Computed values

We ran HSE06 ΔSCF on r²SCAN+rVV10 geometries on a surface Zr atom (bonded to 3 O and 4 F; 2.3 Å below the surface's top heavy atom; one of 3 alike) of monoclinic ZrO2 (-111) surface after fluorination (18.0 × 10¹⁴ F atoms/cm²) (remark: its lab check passed, but had no case like this; the surface is metastable, as it has a lower form; less sure for a transition metal in a compound) and found that its Zr 3d5/2 chemical shift referenced to the substrate's own Zr 3d5/2 line is 0.92 eV.